DFT results

| Crystal | Case | Method | Displacement of the most displaced sheet atom [Å] | Host-sheet strain energy E<sub>strain</sub> [eV] | Total magnetic moment [μB] |
|---|---|---|---|---|---|
| one Kr atom on free-standing monolayer h-BN with a ten-atom hole (two fused rings) whose 8 rim atoms each carry one H | at the permeation transition state, relaxed defect with two inequivalent sides, one labeled upper | r2SCAN+rVV10 | 1.43 | 0.27 | 0.00 |